Computed values

| Crystal | System | Functional | Intensity-weighted average harmonic wavenumber [cm-1] |
|---|---|---|---|
| Si(100)-(2×1), with one OH and one H on each dimer, and every OH on the same side of the row | band of the bend of OH bonded to Si (mixed with the Si-O stretch of OH bonded to Si; 2 modes per cell) at the reacting site before the step O-H* + Hf(NEtMe)4 → O-Hf(NEtMe)3* + HNEtMe, 1.2 nm² cell | GGA-PBEsol | 882 |